Simulation summary

With HSE06 on r2SCAN geometries, we obtain for a Ga atom (bonded to 4 O; 3.57 Å from the defect) at an O vacancy holding two H (charge 0; as two H on metals; the missing O was bonded to 1 In, 1 Ga and 1 Zn; nearest metals Ga at 1.7 Å, Zn at 1.8 Å, In at 2.7 Å, Zn at 2.8 Å and In at 3.5 Å) in amorphous InGaZnO4 of low density (5.24 g/cm³) (remark: such values missed their lab check; a learned potential made the glass) a ⁷¹Ga C_Q of 11.0 MHz.